First-principles data

r2SCAN run on Pb4Cd2Te5Se (C2/m) (remark: doubtful: the cell and its end members may not have kept one structure) finished: mixing energy relative to Pb₂CdSe₃ and Pb₂CdTe₃ in the Immm structure = 6.853 meV atom⁻¹